First-principles data

Formula, Space group, System, observed, Functional, Remark, Theoretical band gap Eg [eV]
tetragonal gallium aluminum arsenide Ga2AlAs3, I-4m2, "(001) biaxial strain, ε = -2.4%", -, HSE06@PBE, -, 1.8
monoclinic HgMoO4 (mercuric molybdate), C2/c, constrained to the MnMoO4 lattice, -, rVV10, -, 1.4
AuCd4, I4/mmm, -, -, HSE, doubtful: it relaxed to a cell whose proportions differ from the given one's by over 8%, 0.0
PtSi2O4, P21/c, -, -, CAM-B3LYP, -, 5.2
orthorhombic lead tin sulfide PbSnS2, Amm2, -, PbSnS2 (Pnma): optical gap 1.05 eV, evGW@r2SCAN, -, 0.8
tetragonal intermetallic Fe2Pt3Ni2, I4mm, -, -, HISS, -, 0.0
hexagonal palladium carbide Pd3C, P6_322, -, -, HSE, -, 0.0
orthorhombic Cd2Pb3S3Se2, Imm2, constrained to the Cd2Hg3S3Se2 lattice, -, HSE, -, 1.0
tetragonal lead hafnium oxide Pb2HfO4, I4/mmm, constrained to the Ba2HfO4 lattice, -, HSE, -, 2.7
cubic intermetallic PdAl2, Fm-3m, -, -, HSE12s, -, 0.0
C16H24Cl2N2O4, P-1, -, -, rVV10, -, 1.6
trigonal tantalum tungsten titanium carbide Ta3WTi2C6, P-3m1, "ε = +1% along [11-20], all other strain components zero", -, r²SCAN, -, 0.0
tetragonal ZrGe2 (zirconium digermanide), P4/nmm, -, "ZrGe2 (oC12 (ZrSi2), Cmcm): band gap 0 eV (a metal, no gap)", OFR2, -, 0.0
orthorhombic MnB4 (manganese tetraboride), Pnnm, -, -, GGA-PBEsol, -, 0.0
orthorhombic iron niobium germanide FeNbGe2, Pmmn, spin-parallel state, -, WC, -, 0.0
tetragonal NaBaAgSnS4, I-4, -, -, HSE, -, 2.3